According to r²SCAN+rVV10, As4SeS (#2) (remark: doubtful: the gap is so narrow that the bands may be inverted) has a directionally averaged hole effective mass (harmonic mean) of 0.713 mₑ.
According to OFR2, ScGaAlN3 (P3m1) has a directionally averaged hole effective mass (harmonic mean) of 0.676 mₑ.
According to DFT (r2SCAN), HfPb2OS3 (#71) has a directionally averaged hole effective mass (harmonic mean) of 0.298 mₑ.
According to DFT (r2SCAN), Sc2CaO4 (#63) (remark: doubtful) has a directionally averaged hole effective mass (harmonic mean) of 1.319 mₑ.